DFT results

Within PBEsol on r2SCAN geometries, niobium in place of an hafnium atom in amorphous Hf41Si11N48 (unweighted average over sites) (remark: not checked against measurements; a learned potential made the glass; sites were chosen for an easy hop of the host's atom) is found to have a binding energy to a neighboring Hf vacancy (positive = attractive) of -0.23 eV.

Within PBEsol on r2SCAN geometries, Pd on Hf's site in amorphous Hf41Si11N48 (mean over sites) (remark: not checked against measurements; a learned potential made the glass; some hops don't start from their lowest state; only 1 site gave a value; sites were chosen for an easy hop of the host's atom) is found to have a binding energy to a neighboring Hf vacancy (positive = attractive) of -1.20 eV.